Computed values

Within DFT-PBEsol, a film, in (100) orientation, of YFe₄Ge₂ (about 7 Å thick) is found to have an electron work function of 4.6 eV.
Within HLE16, Li substituting for Zn in KZnSb in P6̄m2, hexagonal (1 in 8) (remark: doubtful) is found to have a cell spin magnetic moment of 0.388 Bohr magnetons and a maximum local spin moment of 0.059 Bohr magnetons.
The (100) face of RbBa₂TaO₅ in Immm, orthorhombic (6.1 Å film) was studied in MACE-MPA-0+D3(BJ) (machine-learned potential), where its specific surface energy equals 0.9 J/m².
Within optB88-vdW, Mg2Au3Ag3 in Immm is found to have a theoretical band-gap energy of 0.0 eV.
Within r2SCAN+D3(BJ), a sheet of Hf2TaS5Te in Cm (2 layers) is found to have an average nearest-neighbour interatomic distance of 2.534 Å, a vertical height h between the lowest and highest atoms of 9.631 Å and a mean interlayer d-spacing of 6.198 Å.
Within DFT (r2SCAN), Ni substituting for Ti in rock-salt TiN in Fm-3m (1 in 16) is found to have a cell parameter a of 4.229 Å, a mean dopant-site bond length (CN = 6) of 2.123 Å and a relative variation of the volume per atom of -0.224 %.
Within r2SCAN+rVV10, a neutral Sn vacancy in ordered Sn₀.₂₅Ge₀.₇₅Te in Pm, monoclinic (32-atom cell) is found to have a mean outward relaxation of the nearest neighbours around the defect of -0.045 Å and a maximum change in position of a host atom of 0.291 Å.
Rb₂ReBr₆ in Fm3̄m, cubic was studied in hybrid DFT (HSE06) (remark: not the ground state), where its cell parameter a equals 10.74 Å, its ρ_calc equals 4.489 g/cm³, its average nearest-neighbour interatomic distance equals 2.801 Å and its smallest interatomic separation equals 2.515 Å. Experiment gives it a = 10.49 Å (K2PtCl6 type, X-ray powder diffraction).